Computed values

With PET-OMAD-S (machine-learned potential), we obtain for Cd4ZnS4Se (P1) (ε_[010] = -0.5%, uniaxial) a strain energy of 0.107 meV atom⁻¹ and a uniaxial stress σ (positive in tension) of -0.274 GPa.
Calculations on C4F6 (R-3m) ((0001) plane strained biaxially by +2%) with PBEsol+D3(BJ) yield a lowest zone-centre optic mode frequency (negative when imaginary) of 36.52 1/cm.
With DFT (r2SCAN), we obtain for MoNiF6 (R-3) (ε_[0001] = +1.2%, uniaxial) a net spin moment of 0.00 μ_B/atom.
Calculations on USi3 (Pm-3m) with DFT (r2SCAN) yield an elastic tensor component C44 of 119.4 GPa, a VRH Poisson's ratio of 0.198, an aggregate compressional wave velocity VP of 5.746 km/s, a shear sound speed (polycrystalline) of 3.525 km/s and a ΘD (elastic) of 459.2 K.